{"formula": "Al1 B1 P1 Sb1", "sg": "P3m1", "case": "biaxially strained by -1% in the (0001) plane", "xc": "PBEsol+SOC", "volume [Å³ per atom]": 19.0}
{"formula": "Hg3 Se2 Te1", "sg": "P3m1", "xc": "r2SCAN meta-GGA", "volume [Å³ per atom]": 31.5}
{"formula": "magnesium selenate", "sg": "I-4", "case": "biaxially strained by -1.5% in the (001) plane", "xc": "r2SCAN meta-GGA", "volume [Å³ per atom]": 18.3}
{"formula": "hafnium lead carbide MAX phase", "xc": "HSE06 hybrid DFT", "volume [Å³ per atom]": 17.9}
{"formula": "KNa3Pt2H4", "sg": "P-4m2", "xc": "DFT (PBEsol)", "volume [Å³ per atom]": 18.3}
{"formula": "RbKZn2As2", "sg": "P-3m1", "xc": "PET-OMAD-S (machine-learned potential)", "volume [Å³ per atom]": 26.8}
{"formula": "aluminum monosulfide", "sg": "Fmm2", "xc": "DFT-LDA", "volume [Å³ per atom]": 20.9}
{"formula": "Co4NiPtGa6", "sg": "I4/mmm", "case": "at 15 GPa", "xc": "DFT (PBEsol)", "volume [Å³ per atom]": 11.3}